Simulation summary

At the DFT (r2SCAN) level, the Sc-Zr-Al compound ScZr3Al2 in Pnma shows an interband imaginary permittivity ε″ at 0.5 eV of 71, an interband imaginary permittivity ε″ at 0.75 eV of 52, an interband imaginary permittivity ε″ at 1 eV of 40, an interband imaginary permittivity ε″ at 1.25 eV of 33, an interband imaginary permittivity ε″ at 1.5 eV of 30 and an interband imaginary permittivity ε″ at 2 eV of 23.
At the DFT (r2SCAN) level, the scandium zinc germanide ScZn11Ge in C2/m shows an interband imaginary permittivity ε″ at 3 eV of 22 and an interband imaginary permittivity ε″ at 5 eV of 3.9.